Formula; Method; Remark; BDE_298 [kJ/mol]
gas-phase reaction ReCl5 → ReCl4 + Cl; r²SCAN-D4//PBE0-D3(BJ); a ground state's spin is unsure; 281.8
the gas-phase reaction Si(CF3)4 → Si(CF3)3 + CF3; ωB97M(2)//PBE0-D3(BJ); -; 350.1
gas-phase reaction SeMe(OtBu) → SeMe + OtBu; ωB97M(2)//PBE0-D3(BJ); not checked against measurements; 234.5
gas-phase reaction NiCl2(NH2Me) → NiCl2 + MeNH2; r²SCAN-D4//PBE0-D3(BJ); this method missed its lab check; 131.8